Simulation summary

Crystal	System	Functional	Result
the transition state of the gas-phase protolysis SiH(CH3)3 + HI → SiHI(CH3)2 + CH4	singlet path	ωB97X-D3(BJ)	length of the breaking Si–C bond 2.14 Å; Mayer bond index of the breaking Si···C bond 0.60; length of the breaking H–I bond 2.17 Å; Mayer bond index of the breaking H···I bond 0.40; incipient Si–I bond distance 3.28 Å; Si–I Mayer bond order (forming bond) 0.17
gaseous SiMe2(SMe)⁻	singlet, anion of: (methanethiolato)dimethylsilicon	ωB97X-D3(BJ)	centre-to-ligand Si–C distance 1.942 Å; Si–S interatomic distance 2.244 Å; angle C-Si-C 98 deg; angle C-Si-S 100 deg
gaseous SiMe(NH2)	name: amido(methyl)silicon	ωB97X-D3(BJ)	Si–C interatomic distance 1.904 Å; Si–N interatomic distance 1.711 Å; angle C-Si-N 99 deg
second transition state in the aqueous cleavage of the Si-C bond of Si(CH2SiH3)2F-CH2SiH3 (a cluster model of SiC or SiCO) by HF	3 further explicit waters, etchant at 1 mol/L, associative path; at this point: Si-C breaks and 2 H transfers	B3LYP-D4/C-PCM	distance between the central Si and the leaving C 2.419 Å; abs(ν_imag) 859 1/cm
gaseous Si(nPr)Cl2	name: dichloro(propyl)silicon	ωB97X-D3(BJ)	centre-to-ligand Si–C distance 1.869 Å; centre-to-ligand Si–Cl distance 2.058 Å; angle C-Si-Cl 109 deg; angle Cl-Si-Cl 108 deg
transition state in the aqueous cleavage of the Si-C bond of Si(OH)3-CH=CH2 (a cluster model of a low-k film, as made or after a plasma) by water	3 further explicit waters, in pure water, direct path with no adduct; at this point: Si-O forms, Si-C breaks and 4 H transfers	B3LYP-D4/C-PCM	distance between the central Si and the leaving C 2.113 Å; abs(ν_imag) 1124 1/cm; Si···O distance for the bond being formed 1.764 Å; angle of the bond being formed to the leaving-group bond 178 deg
gaseous SiPhCl2	name: dichloro(phenyl)silicon	ωB97X-D3(BJ)	centre-to-ligand Si–C distance 1.856 Å; centre-to-ligand Si–Cl distance 2.054 Å; angle C-Si-Cl 110 deg; angle Cl-Si-Cl 109 deg
gaseous SiEtCl⁺	doublet, cation of: chloro(ethyl)silicon	ωB97X-D3(BJ)	centre-to-ligand Si–C distance 1.872 Å; Si–Cl interatomic distance 1.970 Å; angle C-Si-Cl 118 deg
gaseous Si(nPr)F3	name: trifluoro(propyl)silane	ωB97X-D3(BJ)	centre-to-ligand Si–C distance 1.834 Å; centre-to-ligand Si–F distance 1.586 Å; angle C-Si-F 112 deg; angle F-Si-F 107 deg
gaseous Si(nBu)(OMe)3	-	PBE0-D3(BJ)	coordination bond length Si-C, central atom to ligand 1.853 Å; r_min(Si–O), centre to ligand 1.632 Å; upper end of the range of central Si to ligand O distances 1.644 Å; IAO partial charge of the central Si atom 1.69 e; net Bader charge on the Si center 3.17 e
pre-reaction complex of the gas-phase ligand exchange In(CH3)3 + SiH3N(CH3)2 → In(N(CH3)2)(CH3)2 + SiH3CH3	multiplicity: singlet	ωB97X-D3(BJ)	d(Si–C) for the bond formed by the reaction 3.52 Å; Mayer bond order of the Si–C bond formed in the reaction 0.03
the first transition state in the aqueous cleavage of the Si-C bond of Si(OSiH3)(OH)2-CH3 (a cluster model of a low-k organosilicate) by HF2⁻	3 further explicit waters, etchant at 1 mol/L, associative path; at this point: Si-F forms and H transfer	B3LYP-D4/C-PCM	distance between the central Si and the leaving C 1.844 Å; abs(ν_imag) 162 1/cm; Si···F distance for the bond being formed 2.432 Å; angle of the bond being formed to the leaving-group bond 89 deg
the reactant complex of the gas-phase reaction Al(CH3)3 + Si(OCH3)(OSiH3)3 → Al(CH3O)(CH3)2 + Si(CH3)(OSiH3)3	singlet; second reactant: a molecular model of a methoxy group; surface modeled: silica	ωB97X-D3(BJ)	d(Si–C) for the bond formed by the reaction 3.45 Å; Mayer bond order of the Si–C bond formed in the reaction 0.04
transition state for the gas-phase ligand-exchange reaction Si(CH3)4 + Si2H6 → SiH(CH3)3 + CH3SiH2SiH3	singlet reaction channel	ωB97X-D3(BJ)	length of the breaking Si–C bond 2.18 Å; Mayer bond index of the breaking Si···C bond 0.51; length of the breaking Si–H bond 1.64 Å; Mayer bond index of the breaking Si···H bond 0.43; incipient Si–H bond distance 1.74 Å; Si–H Mayer bond order (forming bond) 0.39
gaseous SiMe3(GeH3)	-	PBE0-D3(BJ)	coordination bond length Si-C, central atom to ligand 1.876 Å; coordination bond length Si-Ge, central atom to ligand 2.378 Å; IAO partial charge of the central Si atom 0.93 e; net Bader charge on the Si center 2.49 e
gas-phase ligand exchange between SiCl(CH3)3 and BH3 to form SiHCl(CH3)2 and BH2CH3	-	ωB97X-D3(BJ)	length of the reacting Si–C bond in the first reactant 1.86 Å; Mayer bond order of the reacting Si-C bond in the first reactant 1.15; Hirshfeld partial charge on the Si atom of the first reactant 0.39 e; reacting B-H bond distance in reactant 2 1.20 Å; MBO of the reacting B–H bond in reactant 2 0.98; Hirshfeld charge of the boron atom in the second reactant 0.18 e
gaseous SiEt3Cl	name: chlorotriethylsilane	ωB97X-D3(BJ)	centre-to-ligand Si–C distance 1.866 Å; Si–Cl interatomic distance 2.081 Å; smallest C–Si–C bond angle 111 deg; largest carbon–silicon–carbon bond angle 112 deg; smallest angle between Si–C and Si–Cl bonds at the same Si atom 107 deg; max. bond angle C-Si-Cl 108 deg
gaseous SiMe(NEt2)	name: (diethylamido)(methyl)silicon	ωB97X-D3(BJ)	centre-to-ligand Si–C distance 1.906 Å; Si–N interatomic distance 1.713 Å; angle C-Si-N 102 deg
gaseous SiEt2	name: diethylsilicon	ωB97X-D3(BJ)	centre-to-ligand Si–C distance 1.896 Å; angle C-Si-C 98 deg
intermediate in the aqueous cleavage of the Si-C bond of Si(OH)3-CH3 (a cluster model of a low-k organosilicate) by HF2⁻	3 further explicit waters, etchant at 1 mol/L, associative path; at this point: adduct	B3LYP-D4/C-PCM	distance between the central Si and the leaving C 1.870 Å; d(Si–F) of the new bond 1.785 Å; entering group–reaction centre–leaving group bond angle 92 deg
gaseous Si(iBu)Cl2⁻	singlet, anion of: dichloro(isobutyl)silicon	ωB97X-D3(BJ)	centre-to-ligand Si–C distance 1.934 Å; centre-to-ligand Si–Cl distance 2.219 Å; smallest angle between Si–C and Si–Cl bonds at the same Si atom 94 deg; max. bond angle C-Si-Cl 95 deg; angle Cl-Si-Cl 98 deg
gaseous SiMe(OMe)2⁻	singlet, anion of: dimethoxo(methyl)silicon	ωB97X-D3(BJ)	centre-to-ligand Si–C distance 1.942 Å; centre-to-ligand Si–O distance 1.746 Å; smallest angle between Si–C and Si–O bonds at the same Si atom 94 deg; max. bond angle C-Si-O 101 deg; angle O-Si-O 100 deg
gaseous SiMe2(NEt2)⁻	singlet, anion of: (diethylamido)dimethylsilicon	ωB97X-D3(BJ)	centre-to-ligand Si–C distance 1.948 Å; Si–N interatomic distance 1.816 Å; angle C-Si-C 96 deg; smallest angle between Si–C and Si–N bonds at the same Si atom 100 deg; max. bond angle C-Si-N 102 deg
the product complex of the gas-phase ligand exchange Ga(C2H5)3 + Si2H6 → GaH(C2H5)2 + CH3CH2SiH2SiH3	singlet	ωB97X-D3(BJ)	d(Si–C) for the bond formed by the reaction 1.87 Å; Mayer bond order of the Si–C bond formed in the reaction 1.10